Q: What does HSE06+D3(BJ) give for V$_2$Sn$_3$Se$_{10}$ [C2/m] (remark: doubtful: it includes the strain energy of another functional's geometry)?
A: The energy of formation is -0.53 eV per atom.

Task: estimate the optB88-vdW result for Nb$_2$Sn$_3$S$_{10}$ [C2/m] (remark: doubtful: it includes the strain energy of another functional's geometry).
Answer: energy of formation -0.73 eV per atom

Task: estimate the HSE06 result for PbCd$_4$S$_5$ [R3m] (remark: doubtful: it includes the strain energy of another functional's geometry).
Answer: energy of formation -0.65 eV per atom

Q: What does SevenNet-l3i5 (machine-learned potential) give for inverse Heusler Mn$_2$CoSi?
A: The energy of formation is -0.43 eV per atom.

Task: estimate the optB88-vdW result for SrMoAsO$_2$ [P4/mmm] (remark: doubtful: it includes the strain energy of another functional's geometry).
Answer: energy of formation -1.69 eV per atom

Q: What does r2SCAN+rVV10 give for Au$_9$Zn$_2$ [C2/m] (remark: doubtful: it includes the strain energy of another functional's geometry)?
A: The energy of formation is -0.09 eV per atom.

Q: What does PBEsol give for LaHfNbO$_6$ [P312]?
A: The energy of formation is -3.34 eV per atom.

Task: estimate the r²SCAN result for Sr$_2$NiPd [P6$_3$/mmc].
Answer: energy of formation -0.29 eV per atom

Task: estimate the PBEsol result for Fe$_2$BC [P-6m2].
Answer: energy of formation -0.02 eV per atom

Task: estimate the HSE06 result for ordered BeSn$_{0.5}$Ge$_{0.5}$Bi$_2$ [I-4] (remark: doubtful: it includes the strain energy of another functional's geometry).
Answer: energy of formation 0.19 eV per atom

Task: estimate the r²SCAN result for In$_3$P$_2$Sb [P31m].
Answer: energy of formation -0.28 eV per atom

Task: estimate the PBEsol result for ZnHgV$_2$O$_7$ [C2] (ordered, space group C2, 33% unlike pairs).
Answer: energy of formation -1.84 eV per atom

Task: estimate the MACE-MPA-0 (machine-learned potential) result for Ba2CoAuN [P4/mmm].
Answer: energy of formation -0.47 eV per atom

Q: What does SevenNet-l3i5 (machine-learned potential) give for MoMn$_2$Al$_5$ [I4/mmm]?
A: The energy of formation is -0.32 eV per atom.

Task: estimate the mBEEF result for LaPtPO [P4/nmm] (remark: doubtful: it includes the strain energy of another functional's geometry).
Answer: energy of formation -2.10 eV per atom

Task: estimate the r²SCAN result for Co3Ga2Sn2 [R-3m].
Answer: energy of formation 0.04 eV per atom

Task: estimate the PET-OMAD-S (machine-learned potential) result for Mg$_2$Sn$_2$HgTe$_5$ [Cm].
Answer: energy of formation -0.45 eV per atom

Task: estimate the optB86b-vdW result for Zr3Pt [Cmcm] (remark: doubtful: it includes the strain energy of another functional's geometry).
Answer: energy of formation -0.58 eV per atom

Task: estimate the LDA result for CuBiTe [C2/c].
Answer: energy of formation 0.09 eV per atom

Task: estimate the PET-OMat-S (machine-learned potential) result for V2RhPt [P4/mmm].
Answer: energy of formation -0.47 eV per atom

Task: estimate the r²SCAN result for InCrO$_2$ [C2/m] (remark: doubtful: it includes the strain energy of another functional's geometry).
Answer: energy of formation -1.88 eV per atom

Q: What does PBEsol give for Hf3Pt2NiGe3 [P3m1]?
A: The energy of formation is -0.90 eV per atom.

Task: estimate the r2SCAN+rVV10 result for YRhC [P4$_2$/mmc].
Answer: energy of formation -0.56 eV per atom

Q: What does r²SCAN give for Ga$_5$N$_2$Sb$_3$ [R3m]?
A: The energy of formation is 0.13 eV per atom.

Q: What does LDA give for CoCuAl$_2$ [Cmme] (remark: doubtful: it includes the strain energy of another functional's geometry)?
A: The energy of formation is -0.45 eV per atom.

Q: What does vdW-DF-C09 give for LuAuO2 [R-3m]?
A: The energy of formation is -2.35 eV per atom.

Q: What does rev-vdW-DF2 give for ordered Ba$_{2.5}$Sr$_{1.5}$CaZn [I4mm] (ordered, space group I4mm, 29% unlike pairs) (remark: doubtful: it includes the strain energy of another functional's geometry)?
A: The energy of formation is -0.07 eV per atom.

Q: What does SOGGA11 give for Co$_3$Cu$_2$In [C2/m] (remark: doubtful: it includes the strain energy of another functional's geometry)?
A: The energy of formation is 0.25 eV per atom.

Q: What does OFR2 give for ordered ScP$_{0.5}$As$_{0.5}$ [R-3m]?
A: The energy of formation is -1.56 eV per atom.

Task: estimate the LDA result for ordered In$_{0.5}$Ga$_{0.5}$P$_{0.25}$As$_{0.75}$ [Cc] (ordered, space group P1, 58% unlike pairs) (remark: doubtful: it includes the strain energy of another functional's geometry).
Answer: energy of formation -0.25 eV per atom

Task: estimate the rev-vdW-DF2 result for LaNa$_3$Te$_3$ [R-3] (remark: doubtful: it includes the strain energy of another functional's geometry).
Answer: energy of formation -1.16 eV per atom

Task: estimate the r²SCAN result for CrSn$_{12}$ [Im-3].
Answer: energy of formation 0.22 eV per atom